DFT results

cubic CdMgPdZr (F-43m, #216) by WC => electronic density of states near the Fermi level (within about 0.2 eV) 0.515 states/eV per atom, Fermi-surface average of v_F 4.179 10⁵ m/s
Zr2CrIr2CuGa2 (P-4m2) by v2-sregTM => electronic density of states near the Fermi level (within about 0.2 eV) 0.441 states/eV per atom, spin polarization around the Fermi energy -31.73 %, maximum local spin moment 2.059 μ_B
tetragonal CdGa2Sc2 (P4/mbm, #127) by HISS => electronic density of states near the Fermi level (within about 0.2 eV) 0.431 states/eV per atom
Hf3Nb3Ge2Si (P-62m), on the lattice of Ti3Nb3Ge2Si by DFT (LDA) => electronic density of states near the Fermi level (within about 0.2 eV) 0.487 states/eV per atom
CdSb2 (P-3m1) by DFT-r2SCAN => electronic density of states near the Fermi level (within about 0.2 eV) 0.408 states/eV per atom, isotropic shear modulus μ (Hill approximation) 19.67 GPa, Young's modulus E in the Hill approximation 51.35 GPa, energy per atom referenced to the I4122 structure 114.1 meV/atom, Voigt-Reuss-Hill Poisson ratio ν_VRH 0.305, polycrystalline longitudinal elastic wave velocity v_l 3.171 km/s
tetragonal Ag2InSc3 (P4/mmm, #123) by LDA+SOC => electronic density of states near the Fermi level (within about 0.2 eV) 0.942 states/eV per atom
cubic AgAlPdZn (F-43m, #216) by DFT-PBEsol => electronic density of states near the Fermi level (within about 0.2 eV) 0.273 states/eV per atom, Fermi-surface average of v_F 12.12 10⁵ m/s, isotropic shear modulus μ (Hill approximation) 37.99 GPa, Young's modulus E in the Hill approximation 104.7 GPa, c11 159.2 GPa, c12 134.8 GPa
orthorhombic AlAu3 (Immm, #71) by r2SCAN+rVV10 => electronic density of states near the Fermi level (within about 0.2 eV) 0.222 states/eV per atom, Fermi-surface average of v_F 9.959 10⁵ m/s
tetragonal BaNiP4Pd (I-4m2, #119), uniaxial [100] strain of -1.5%, laterally clamped by DFT-r2SCAN => electronic density of states near the Fermi level (within about 0.2 eV) 0.337 states/eV per atom, elastic strain energy 1.316 meV/atom, tension-positive uniaxial stress -1.563 GPa
tetragonal ordered Ag2Te0.5S2.5 (I4/m, #87), under 5 GPa by DFT-HSE06 => electronic density of states near the Fermi level (within about 0.2 eV) 0.384 states/eV per atom
VCo2Si3 (R3m) by DFT-PBEsol => electronic density of states near the Fermi level (within about 0.2 eV) 0.461 states/eV per atom
Ti4NiAg (P4/mmm), +2% biaxial strain in the (110) plane, other dimensions held by r2SCAN+rVV10 => electronic density of states near the Fermi level (within about 0.2 eV) 0.700 states/eV per atom, elastic strain energy 11.17 meV/atom, average of the two in-plane principal stresses (tension taken as positive) 5.367 GPa
orthorhombic C4Ti3V (Cmmm, #65) by OFR2 => electronic density of states near the Fermi level (within about 0.2 eV) 0.321 states/eV per atom
SrPtGa2Pb (I4mm), at 10 GPa by AM05 => electronic density of states near the Fermi level (within about 0.2 eV) 0.354 states/eV per atom
Co3Ge (Cmcm), spins ferromagnetic by SOGGA11 => electronic density of states near the Fermi level (within about 0.2 eV) 0.781 states/eV per atom, spin polarization around the Fermi energy -31.24 %, maximum local spin moment 1.613 μ_B
PdNi3B2 (Fmm2), +2% uniaxial strain along [100] by SCAN => electronic density of states near the Fermi level (within about 0.2 eV) 0.525 states/eV per atom
beta-Sn by DFT-HSE06 => electronic density of states near the Fermi level (within about 0.2 eV) 0.402 states/eV per atom, Fermi-surface average of v_F 14.52 10⁵ m/s
orthorhombic B3InN3P (Amm2, #38), under 4 GPa by DFT-HSE06 => electronic density of states near the Fermi level (within about 0.2 eV) 0.235 states/eV per atom
rhombohedral P (R-3m, #166), initial space group R-3m by PBEsol+D3(BJ) => electronic density of states near the Fermi level (within about 0.2 eV) 0.146 states/eV per atom
tetragonal Mo5Nb4Ti (P4/mmm, #123) by GAM (remark: doubtful) => electronic density of states near the Fermi level (within about 0.2 eV) 0.967 states/eV per atom
cubic Pt3Ta (Pm-3m, #221) by MS2 => electronic density of states near the Fermi level (within about 0.2 eV) 1.220 states/eV per atom, Fermi-surface average of v_F 2.627 10⁵ m/s
tetragonal BCoCu2Mg (P4/mmm, #123) by vdW-DF => electronic density of states near the Fermi level (within about 0.2 eV) 0.625 states/eV per atom
orthorhombic CGeSi4 (Imm2, #44), +2.4% uniaxial deformation along [010] by DFT-r2SCAN => electronic density of states near the Fermi level (within about 0.2 eV) 0.016 states/eV per atom, elastic strain energy 6.671 meV/atom, tension-positive uniaxial stress 5.173 GPa
tetragonal Ag4Ba2BiSn3 (P-4m2, #115) by vdW-DF-cx => electronic density of states near the Fermi level (within about 0.2 eV) 0.452 states/eV per atom